Calculations on paraelectric LiNbO3 [R-3c] with PBEsol yield a C33 of 267.9 GPa and a C44 of 101.3 GPa.
With SevenNet-0 (machine-learned potential), we obtain for ZrMoN2 [P-3m1] a frequency of the lowest Γ-point optical mode (negative values denote imaginary frequencies) of 96.38 cm-1.